We ran rev-vdW-DF2//r2SCAN+rVV10 on the reaction [C4H9O3P]H* + Hf(MeCp)2Me(OMe) → [C4H9O3P]Hf(MeCp)2(OMe)* + CH4 (Hf(MeCp)2Me(OMe) = methoxo(methyl)bis(methylcyclopentadienyl)hafnium) at a full inhibitor layer of butylphosphonic acid (bound by BuPO3H2 + OH* → PC4H10O3* + H2O; 3.4 per nm²) on OH-terminated amorphous SiO2 (4.1 OH nm⁻²) (1.45 nm² cell) (remark: not checked against measurements; one patch of a glass that a learned potential made; the slab has a lower form; the top may be a constrained point on the way into the layer) and found that its energy of the transition state with respect to the separated reactants is 0.66 eV.

When the reaction [C2H3O2]* + Hf(OtBu)4 → OtBu* + [C2H3O2]Hf(OtBu)3* (Hf(OtBu)4 = tetrakis(tert-butoxo)hafnium) at a full inhibitor layer of acetic acid (bound by AcOH → C2H3O2* + ½ H2; 7.6 per nm²), less one molecule per cell, on bare (0001) face of ruthenium (1.57 nm² cell) is calculated with r2SCAN+rVV10 (remark: not checked against measurements; from a constrained structure, not a true saddle), the energy of the transition state with respect to the separated reactants is 4.11 eV and the E_a from the adsorbed state is 4.87 eV.

We ran HSE06-D3(BJ)//r2SCAN+rVV10 on the reaction Mo(CO)6 → MoC6O6(NH2)* (in which the surface's Si-N bond parts, with what it took from the surface in brackets) at a full inhibitor layer of benzenethiol (bound by PhSH + NH2* → C6H5S* + NH3; 3.4 per nm²) on amorphous Si3N4 with 4.3 NH2 and 4.3 NH per nm² (1.16 nm² cell) (remark: not checked against measurements; its edge-sharing tetrahedra may be unusually reactive; one patch of a glass that a learned potential made; the slab has a lower form) and found that its energy of the transition state with respect to the separated reactants is 2.49 eV, its E_a from the adsorbed state is 2.99 eV, its change in transition-state energy on inhibition, inhibited minus uninhibited, most favourable site on each surface is 1.61 eV and its adsorbed-product state energy with respect to the isolated reactants is 0.81 eV.